According to r2SCAN+U, Cr₂FeBaO₈ (space group #2) has a largest spin magnetic moment in an atom-centered sphere of 3.46 Bohr magnetons.

At the r2SCAN level, CoY₂ (space group #12) shows a largest spin magnetic moment in an atom-centered sphere of 1.31 Bohr magnetons.